Calculated properties

* bare (110) face of molybdenum, reaction [C5H13O2Si]* + Mo(NtBu)2(NMe2)2 → NMe2* + [C5H13O2Si]Mo(NtBu)2(NMe2)* (Mo(NtBu)2(NMe2)2 = bis(tert-butylimido)bis(dimethylamido)molybdenum) at a full inhibitor layer of trimethoxy(propyl)silane (bound by Si(nPr)(OMe)3 → SiC5H13O2* + CH2O* + ½ H2; 2.0 per nm²), 1.54 nm² surface unit cell: rev-vdW-DF2//r²SCAN+rVV10 (remark: not checked against measurements) reaction energy (from the separated reactants to the adsorbed products) 1.57 eV
* CrB-type AlHf (Cmcm, #63), Fuchs–Sondheimer p = 0, no grain-boundary scattering, averaged over orientations: r²SCAN + a Boltzmann size-effect model (remark: not checked against measurements; its bulk resistivity comes from a calculation that missed its lab check) square-wire resistivity at 295 K (5 nm wide) 66.0 μΩ cm, square-wire resistivity at 295 K (10 nm wide) 48.1 μΩ cm, square-wire resistivity at 295 K (20 nm wide) 39.4 μΩ cm, square-wire resistivity at 295 K (50 nm wide) 34.5 μΩ cm
* amorphous Al2O3 surface with an OH density of 7.2 nm⁻², reaction Mo(CO)6 → Mo(CO)5* + CO at a full inhibitor layer of (dimethylamino)trimethylsilane (bound by SiMe3(NMe2) + H* → SiC3H9* + C2H7N; 2.7 per nm²), less one molecule per cell,, 1.11 nm² supercell, gas pressure 10 Pa: transition-state theory on rev-vdW-DF2//r²SCAN+rVV10 (remark: not checked against measurements; one patch of a glass that a learned potential made; the slab has a lower form; with estimated vibrations) Arrhenius activation energy of the reaction from the adsorbed state (250 °C) 1.28 eV, log10 of the rate constant of the reaction from the adsorbed state in s⁻¹ (250 °C) -1.0, log10 of the reverse rate constant in s⁻¹ (250 °C) 4.7, log10 of the reaction probability per collision (250 °C) -13.7
* gas-phase dissociative ionization e⁻ + SiH2(OtBu) → SiH2 + OtBu⁺ (rearranged) + 2 e⁻: CCSD(T)//ωB97X-D3(BJ) (remark: not checked against measurements) thermochemical threshold energy at 0 K 9.72 eV
* NH2/NH-terminated amorphous Si3N4 (4.3 NH2/nm², 4.3 NH/nm²), HCOOH adsorbed, 1.16 nm² surface unit cell: transition-state theory on ωB97M-V//r²SCAN+rVV10 (remark: not checked against measurements; one patch of a glass that a learned potential made; the slab has a lower form) Arrhenius activation energy of molecular desorption (250 °C) 0.84 eV, log10 of the rate constant of molecular desorption in s⁻¹ (150 °C) 7.5, log10 of the rate constant of molecular desorption in s⁻¹ (250 °C) 9.4, log10 of the rate constant of molecular desorption in s⁻¹ (350 °C) 10.7, log10 of the rate constant of molecular desorption in s⁻¹ (450 °C) 11.6
* orthorhombic GeAsSe (Pnna, #52), substitutional F on the Se site (FSe): DD-RSH-CAM (remark: a charge may not be stable; this method missed its lab check on levels) emission width at 300 K (hole capture at charge 0) 0.45 eV
* surface reaction CuI(ads) + B(ads) → Cu(ads) + BI(ads) on Cu(111): RPBE//rev-vdW-DF2 (remark: this method puts whole depositions too far uphill) reaction energy (each species adsorbed separately) -0.59 eV
* amorphous In-Ga mixed oxide with a molar In-to-Ga ratio of 1:1, In atom (with a share of the trapped electrons; neighbours O at 2.08, 2.11 and 2.26 Å; nearest metal Ga at 2.65 Å; 3.22 Å from the defect) at interstitial H (charge -1; as a hydroxyl; nearest metals Ga at 2.5 Å, Ga at 2.5 Å, Ga at 2.5 Å, In at 2.5 Å and Ga at 3.1 Å): HSE06 on r²SCAN geometries (remark: such values missed their lab check, which had only other elements; a learned potential made the glass; metals trap two of the electrons, and in HSE06 such forms are almost never as stable as charge +1; includes a lasting rearrangement of the glass) quadrupole coupling C_Q of ¹¹⁵In -436 MHz, field-gradient asymmetry η 0.79